Crystal  System  Method  Remark  Shift of the onset of the O K-edge absorption (relative to the same atom without the defect) [eV]  Shift of the centroid of the O K-edge absorption (relative to the same atom without the defect) [eV]
reduced-density amorphous InGaZnO$_{4}$ (ρ = 4.75 g cm⁻³)  O atom (of a hydroxyl; neighbours Zn at 2.11 Å (which has 4 O), In at 2.24 Å (5 O), Zn at 2.25 Å (4 O); H at 0.975 Å; 0.98 Å from the defect) at interstitial H (charge +1; as a hydroxyl; nearest metals Zn at 2.4 Å, Zn at 2.4 Å, Ga at 2.7 Å, In at 2.9 Å and Zn at 3.4 Å)  r2SCAN with a full core hole  such values missed their lab check; a learned potential made the glass  1.94  0.57